Calculated properties

compound	system	functional	remark	O K-edge absorption onset at a cross section of 0.25 Mb [eV]	O K-edge XAS centroid (528–548 eV) [eV]	energy position of peak 1 of 4 in the O K-edge X-ray absorption near-edge structure [eV]	O K-edge absorption peak energy (2nd of 4 peaks) [eV]	energy of the 3rd of 4 absorption maxima at the oxygen K edge [eV]	X-ray absorption peak energy E_p (O K edge, 4th of 4 peaks) [eV]
InGaZnO₄ quenched into the amorphous state at 3 K ps⁻¹	O atom (of a hydroxyl; neighbours Ga at 2.03 Å (which has 5 O), In at 2.26 Å (6 O), Zn at 2.38 Å (5 O); H at 0.968 Å; 0.97 Å from the defect) at interstitial H (charge +1; as a hydroxyl; nearest metals Ga at 2.5 Å, Zn at 2.7 Å, Zn at 2.7 Å, In at 2.8 Å and Zn at 2.8 Å), 1 eV smearing, energy calibration from the experimental ZnO peak position	LAK with a full core hole on r²SCAN geometries	such values missed their lab check; a learned potential made the glass	532.90	539.12	535.1	538.2	540.4	543.5